## a-HfO2 with F coverage of 6.7 nm⁻², surface Hf atom (bonded to 5 O and F, and to N of the adsorbate; 3.3 Å below the adsorbate-free surface's top heavy atom) beside intact adsorbed SiMe3(NMe2), adsorbate coverage of 0.84 per nm²
r2SCAN+rVV10 results
remark: one small patch, and a learned potential made the glass; the surface is metastable, as it has a lower form
shortest Hf–O bond length: 2.01 angstrom
longest Hf–O bond length: 2.59 angstrom
r(Hf-F): 2.11 angstrom
surface–adsorbate Hf–N bond length: 2.53 angstrom